Crystal & Case & Method & Remark & Integrated IR absorption intensity per cell, polarised along the surface normal [km/mol] \\
\hline
α-cristobalite SiO2(101) with 4.9 single silanols per nm² & band of the bend of OH bonded to Hf and Si (mixed with the Si-O stretch of OH bonded to Si; bend of OH bonded to Si; 2 modes per cell) at the reacting site before the step Hf-O-H* + SiH3(NiPr2) → Hf-O-SiH3* + HNiPr2 (earlier: HfCl4 binds at O-H and loses Cl as HCl, then H2O replaces the grafted group's Cl with OH, releasing HCl (three times)), 1.6 nm² cell & rev-vdW-DF2 & not checked against measurements & 15 \\